Simulation summary

With HSE06, we obtain for Ta(Hf)–Lu(Hf) in monoclinic hafnium oxide (in its lowest form at each charge) (remark: the supercell may bias an open shell's anisotropy; not checked against measurements) a strain derivative of the defect formation energy, dE_f/dε, for biaxial tension in the (001) plane, q = -1, EF at the VBM of -86 meV/% and a strain derivative of the defect formation energy under uniaxial tension along [100], charge state -1, Fermi level at the VBM of -62 meV/%.